| crystal | case | theory | mean Bader charge of Eu [e] | mean Bader charge of Zr [e] | mean Bader charge of O [e] |
|---|---|---|---|---|---|
| P21/c ZrO₂ with 6.25% of the cations replaced by Eu, charge-balanced by O vacancies at 1.56% site concentration | relaxed lattice parameters and positions (zero stress), one Zr₃₀Eu₂O₆₃ SQS, no configurational averaging | r2SCAN+rVV10 | 2.21 | 2.68 | -1.34 |